DFT results

Within HSE, Au7 F48 Pb1 Sb7 Tc1 (P1, #1) is found to have a calculated band gap of 2.71 eV.

In the lab, Cr2 Ni1 O4 (spinel, Fd-3m) shows a density of 5.27 g/cm³. Cr2 Ni1 O4 (P4_32_12, #96) was studied in r²SCAN+U, where its density equals 5.23 g/cm^3 and its E_hull (compound itself excluded from the hull) equals 19 meV per atom.

Within r²SCAN, Au2 Ta1 (I4/mmm, #139) is found to have a modulus of rigidity of 55 GPa and a Young modulus of 150 GPa.

Ge3 Y5 (P6_3/mcm, #193) was studied in r²SCAN, where its mean formation energy of a set of vacancies equals 1.71 eV.

AgZn2InS4 (I-4) was studied in HSE, where its cell volume per atom equals 22.2 Å3/atom.

Ru2HfGe (Fm-3m) was studied in HSE, where its cell volume per atom equals 14.9 Å3/atom.

Within r²SCAN, the (100) surface of Be1 Ca2 Sb2 (I-42d, #122) is found to have a specific surface energy of 0.62 J m⁻².

The (0001) surface of Mg10ZnO10(OH)F (R3m) (against: CdTe) was studied in HSE06, as a correction to r²SCAN+rVV10 (remark: from the mean of two unlike faces), where its HSE06 ionisation potential (IP) equals 8.22 eV and its HSE06 electron affinity equals 3.80 eV.